Simulation summary

* first transition state in the aqueous cleavage of the Si-P bond of SiH2(OH)-PH2 (a cluster model of phosphorus-doped silicon) by F⁻ with NH4⁺, 3 further explicit waters, etchant at 1 mol/L, its parts already together, associative path; at this point: Si-F forms: B3LYP-D4/C-PCM distance between the central Si and the leaving P 2.269 Å, unsigned wavenumber of the imaginary mode 123 cm-1, bond-forming Si–F distance 2.201 Å, attack angle relative to the bond to the leaving group 81 degrees
* the second intermediate in the aqueous cleavage of the Si-P bond of SiF3-PH2 (a cluster model of phosphorus-doped silicon) by F⁻, 3 further explicit waters, etchant at 1 mol/L, associative path; at this point: adduct: B3LYP-D4/C-PCM distance between the central Si and the leaving P 2.351 Å, internuclear separation R(Si–O) of the new bond 1.981 Å, new bond–leaving group bond angle 91 degrees
* first transition state in the aqueous cleavage of the Si-P bond of SiH2(OH)-PH2 (a cluster model of phosphorus-doped silicon) by acid hydrolysis with H3O⁺, 3 further explicit waters, etchant at 1 mol/L, direct path with no adduct; at this point: H transfer: B3LYP-D4/C-PCM distance between the central Si and the leaving P 2.288 Å, unsigned wavenumber of the imaginary mode 879 cm-1
* gas-phase conversion of SiH(CH3)3 to CH3Si(CH3)2PH2 via protonolysis by PH3 with release of H2: ωB97X-D3(BJ) new Si–P bond length in the first product 2.25 Å, Mayer bond order of the first product's new silicon–phosphorus bond 1.04, Hirshfeld partial charge on the Si atom of the first product 0.33 e, interatomic distance for the second product's new H-H bond 0.76 Å, H–H Mayer bond order (newly formed bond, second product) 1.00